orthorhombic RhCo in Imma
functional: DFT (LDA)
remark: doubtful
volume: 11.6 Å³ per atom

rhombohedral ScGa2AlO6 in R3
functional: DFT-PBE
calculated smallest direct gap: 3.903 eV